Task: estimate the DD-PBE0 on HSE06 geometries result for Mn on Ga's site next to a vacancy of N in wurtzite GaN (space group P63mc) (charge +2, spin 3/2, about Cs symmetry, nucleus: Ga with 4 N at 1.93 to 1.99 Å, 3.17 Å from the atom with the most spin, mean of 2 alike) (remark: may be spin-contaminated).
Answer: quadrupole coupling eQVzz/h of ⁶⁹Ga 11.7 MHz and net spin on the atom (in its Voronoi cell) 0.009 electrons